Simulation summary

Crystal & Space group & Method & Calculated excess of the optical onset over the energy gap [eV] & Direct optical absorption onset E_onset at 10 μm⁻¹ [eV] & Direct absorption coefficient at 589 nm [per μm] & Theoretical maximum power conversion efficiency of a 0.5 μm thick solar cell from direct absorption [%] \\
\hline
CdInCrS4 & Imma & r2SCAN shifted to the HSE06 gap & 0.33 & 3.06 & 0.00 & 7.7 \\
Sr3CoTaO7 & Fmm2 & r2SCAN+U shifted to the HSE06 gap & 0.59 & 3.78 & 0.00 & 7.6 \\